Task: estimate the DFT-HSE06 result for Si-site B complexed with H in the vicinity of the Si(001)–HfO<sub>2</sub> interface (depth 3.1 Å in the Si, upper (001) face against HfO<sub>2</sub>, interface 1) (remark: one site in one model; the passivant doesn't stay bonded at the defect; its depth differs with its charge; not checked against measurements).
Answer: H binding energy for a Fermi level at the top of the Si valence band, measured from interstitial H lying 7.9 Å into the Si (positive means bound) 1.16 eV, binding energy with respect to the hydrogen interstitial 7.9 Å deep in the silicon (positive when bound) for a Fermi level in the middle of the silicon band gap 1.29 eV and binding energy E<sub>b</sub> vs. H_i located 7.9 Å into the Si (E<sub>F</sub> at the Si CBM, positive = bound) 0.65 eV

Q: What does RPBE//rev-vdW-DF2 give for the reaction Sc(MeCp)3* → Sc(cyclo[C(CH2)CHCHCHCH])(MeCp)2* + H* on Al/Sc-terminated Al3Sc(111) precovered with 6.9 H per nm² (cell cross-section 2.03 nm^2) (remark: the barrier may be too high, as the path starts above the reactants' lowest state; the search may have missed a lower arrangement of the layer)?
A: The ΔE<sub>a</sub>,app (covered − clean), with gas-phase reference states is 0.54 eV.

Q: What does RPBE//r2SCAN+rVV10 give for the etch step (*O)3Si(OH) + HF(g) + HF(g) → (*O)2SiF(OH) + *OH + HF(g) (HF breaking the Si-O back bond, with a second HF as the proton's relay) on trimethylsilylated amorphous SiO<sub>2</sub> (2.1 OSi(CH3)3 nm⁻², 2.1 OH nm⁻²) (Si site with initial Si-O bond lengths of 1.60, 1.61, 1.62 and 1.65 Å, cleavage of the 1.60 Å bond, 1.45 nm² surface cell) (remark: r2SCAN+rVV10 missed its lab check on barriers; a higher saddle may lie on the way; one patch of a glass that a learned potential made; one site of one small amorphous model)?
A: The E(TS) − E(adsorbed reactants) is 1.52 eV, the TS energy relative to isolated reactants is 1.22 eV and the reverse activation energy relative to the adsorbed products is 0.23 eV.

Task: estimate the HISS result for a Mo vacancy near the interface of amorphous SiO2 on monolayer MoS2 (3.1 Å into the monolayer MoS2 from interface 2, at a site bonded to 6 S) (remark: one site in one model; includes a wider rearrangement of the stack; the carrier is trapped on other atoms nearby; not converged with the cell's size; the same calculation in HSE06 missed its lab check).
Answer: E(+1/0) − E<sub>v</sub>, 1L-MoS<sub>2</sub> 0.22 eV and E(0/-1) − E<sub>v</sub>, 1L-MoS<sub>2</sub> 0.87 eV